compound & space group & functional & result \\
\hline
EuMnNH$_2$ & P4/mmm & r2SCAN & n(Eu 5d) per atom summed over filled states 1.5; occupied Eu 5d band center relative to the Fermi level -4.32 eV; n(Eu 4f) per atom summed over filled states 6.7; occupied Eu 4f band center relative to the Fermi level -0.53 eV; n(Mn 3d) per atom summed over filled states 5.5; occupied Mn 3d band center relative to the Fermi level -3.32 eV \\
K4Y3NpS8 & R-3m & r2SCAN+rVV10 & ΔE$_f$ -2.1 eV atom⁻¹ \\
SrY2F8 & P4/mmm & r2SCAN & computed E$_g$ 7.5 eV \\
MgAg$_6$Al$_6$ & P6/mmm & r2SCAN & shear modulus G 20.8 GPa; tensile modulus 57.9 GPa; Poisson ratio 0.39; crystal density 6.19 g/cm3; bulk modulus of elasticity 87.5 GPa; universal anisotropy index (5G_V/G$_R$ + K$_V$/K$_R$ − 6) 1.7 \\
Ti$_3$FeB$_7$ & Cmcm & r2SCAN & ρλ figure of merit along the worst transport axis 23.9 ×10⁻¹⁶ Ω m² \\
Co$_2$PdSe$_4$ & Fd-3m & r2SCAN & n(Co 3d) per atom summed over filled states 7.8; occupied Co 3d band center relative to the Fermi level -1.73 eV; n(Pd 4d) per atom summed over filled states 9.1; occupied Pd 4d band center relative to the Fermi level -2.88 eV; n(Se 4p) per atom summed over filled states 4.4; occupied Se 4p band center relative to the Fermi level -3.97 eV \\
CrTi2O5 & P-1 & r2SCAN+U & electron effective mass at 14° from the b axis 2.8 m₀; effective mass of conduction electrons along a direction inclined 27° to the reciprocal lattice vector a* 3.8 m₀; electron mass 27° off the c-axis 8.9 m₀ \\
Rb$_2$MgPo$_2$ & Ibam & r2SCAN & band gap E$_g$ neglecting spin-orbit coupling (r2SCAN) 2.03 eV \\
K$_2$Nb$_3$Cl$_9$ & C2/m & r2SCAN+rVV10 & hole effective mass at 15° from the a* axis 5.8 m₀; b-axis hole effective mass 7.0 m₀; m$_h$* (15° from c) 19 m₀ \\
alpha-BaCr$_2$O$_7$ & - & r2SCAN & n(Ba 5p) per atom summed over filled states 5.9; Ba 5p-band center vs. VBM (occupied states) -9.63 eV; n(Cr 3d) per atom summed over filled states 3.9; Cr 3d-band center vs. VBM (occupied states) -3.39 eV; n(O 2p) per atom summed over filled states 4.7; O 2p-band center vs. VBM (occupied states) -1.88 eV \\
HgInUCl6 & P-31c & r2SCAN+rVV10 & U–Cl nearest-neighbor distance 2.54 Å; In–Cl nearest-neighbor distance 3.16 Å; Hg–Cl nearest-neighbor distance 3.31 Å \\
CaNi$_6$Ge$_4$ & P-6m2 & r2SCAN & unscreened Drude plasma frequency ħω_p 3.18 eV; minimum unscreened plasma energy over polarizations 2.86 eV; position of the lowest plasmon resonance 17.76 eV; plasmonic quality factor −ε$_1$/ε$_2$ at 633 nm 0.10; solar energy absorption of an opaque layer 43 %; luminous transmittance of a 10 nm thick film 27 % \\
Cu$_2$Fe$_3$Nb(PO$_4$)$_6$ & P1 & r2SCAN+U shifted to the HSE06 gap & long-wavelength index of refraction 1.80; optical permittivity ε$_{opt}$ 3.25; index of refraction n for 589 nm light 1.85; long-wavelength refractive-index anisotropy 0.099; optical birefringence at 589 nm 0.127; V$_d$ 19 \\
Li$_3$SbO$_4$ & P2/c & r2SCAN & shear modulus G 64.1 GPa; tensile modulus 158 GPa; Poisson ratio 0.23; crystal density 4.55 g/cm3; bulk modulus of elasticity 96.4 GPa; universal anisotropy index (5G_V/G$_R$ + K$_V$/K$_R$ − 6) 1.1 \\
TiFeIr$_6$ & P4/mmm & r2SCAN & magnetization M 0.0 μ_B/atom \\
Y$_3$Ni$_4$Ga$_4$ & Immm & r2SCAN & Ni–Ni nearest-neighbor distance 2.34 Å; Ni–Ga nearest-neighbor distance 2.36 Å; Y–Ni nearest-neighbor distance 3.01 Å \\